First-principles data

tetragonal NaIn₅Te₈(114) surface in I-4m2, tetragonal
functional: r2SCAN+rVV10
remark: perhaps lowered by a distortion
surface energy σ: 0.35 J/m2

monoclinic CuNi₂O₃ in C2/m, monoclinic
functional: r2SCAN+U+rVV10
net spin moment: 0.00 μ_B/atom

rhombohedral CdAl₄As₄S in R3m, rhombohedral
functional: Boltzmann equation in r2SCAN
relative coherence contribution to the lattice thermal conductivity at 300 K (BTE, r2SCAN): 0.48 %
max-to-min anisotropy ratio of the phonon thermal conductivity at 300 K from r²SCAN BTE calculations: 2.99
lowest directional κ_L at 300 K (r2SCAN, phonon BTE): 8.47 W/(m·K)
mean relative phonon linewidth at 300 K (BTE, r2SCAN): 0.55 %
directionally averaged lattice contribution to the thermal conductivity at 300 K (DFT, r2SCAN): 19.7 W/(m·K)

niccolite (nickel arsenide)
functional: the RPA on formation and cohesion (on r2SCAN's orbitals)
cohesive energy in the random-phase approximation: 3.80 eV per atom

cubic Sc₈Bi₇Se in Fm-3m, cubic
functional: DFT-r2SCAN
calculated bandgap: 0.00 eV

rhombohedral Ba₄MgSnNb₂O₁₂ in R-3m, rhombohedral
functional: DFT-r2SCAN
B_0: 146 GPa

rhombohedral CrTi₃(PO₄)₆ in R3, rhombohedral
functional: DFT-r2SCAN
maximum directional lattice thermal conductivity at 300 K from the Boltzmann transport equation with r2SCAN: 1.39 W/(m·K)

orthorhombic LaWB₄ in Pbam, orthorhombic
functional: DFT-r2SCAN
B_0: 202 GPa

wurtzite-stannite Cu2ZnGeS4 in Pmn21
functional: DFT-HSE06
calculated bandgap: 1.83 eV
expt.: band gap = 2.04 eV (orthorhombic)

rhombohedral Mg₂Hf₃N₅ in R-3m, rhombohedral
functional: DFT-r2SCAN
net spin moment: 0.00 μ_B/atom

CaAl2O4 in R3m
functional: DFT-r2SCAN
enthalpy of formation: -3.16 eV per atom
expt.: CaAl2O4 (P21/c): formation enthalpy = -2321.3 kJ/mol, or -3.4369 eV/atom (298 K)

monoclinic LaCu₂O₄(011) surface in C2/m, monoclinic
functional: DFT-r2SCAN
IP: 4.77 eV

InGe2As in Pmm2
functional: r2SCAN+rVV10
enthalpy of formation: -0.13 eV per atom

trigonal Ti₂W in P-3m1, trigonal
functional: r2SCAN+rVV10
highest magnetic moment on any atom: 0.43 μ_B
spontaneous magnetization: 0.00 T
abs(P(E_F)): 0.00 %
E(lowest non-FM order) − E(FM): -9 meV per magnetic atom

trigonal Ca₄Zn₂Te₃ in P-3m1, trigonal
functional: vdW-DF-cx
atomic volume: 28.1 Å3/atom

trigonal ZnGaON in P3m1, trigonal
functional: G0W0 from r2SCAN (with r2SCAN's spin-orbit coupling added)
calculated minimum direct band gap (G0W0+SOC): 3.08 eV
lowest direct bandgap relative to the fundamental bandgap (one-shot GW with spin-orbit interaction): 0.00 eV

tetragonal BeSiS₃ in P4₂/mcm, tetragonal
functional: DFT-r2SCAN
G-modulus: 36 GPa
Young modulus: 90 GPa

triclinic BaReOs₃Si₄ in P1, triclinic
functional: r2SCAN, with independent particles
imaginary part of the film's refractive index at 193 nm: 2.01
film n at 193 nm: 2.00
layer thickness d (OD = 3, λ = 193 nm): 52 nm

monoclinic SnSi₂O₆ in C2/c, monoclinic
functional: DFT-r2SCAN
B_0: 109 GPa

CaScZnGaAs2O2 in R3m
functional: DFT-r2SCAN
G-modulus: 32 GPa
Young modulus: 83 GPa

AlTiBO5 in P21/c, no spin
functional: r2SCAN+U
mass per unit volume: 3.78 g/cm^3

NaMgBrCl2 in Pnma, temperature: 300
functional: DFT-r2SCAN
κ_ph ∥ c (300 K, BTE, r2SCAN): 1.22 W/(m·K)

NaCl-type yttrium monosulfide(100) surface
functional: DFT-r2SCAN
surface energy σ: 0.65 J/m2

TaSiO4 in C2/m
functional: an independent-particle absorption spectrum (r2SCAN, shifted to G0W0's gap)
calculated energy of the absorption threshold above the fundamental gap: 0.52 eV
double refraction for 589 nm light: 1.131
n at 589 nm: 2.51